DFT results

Formula; Symmetry; Method; net magnetic moment μ [Bohr magnetons per atom]
Ca8PtGe15O40; Cm; r²SCANh; 0.00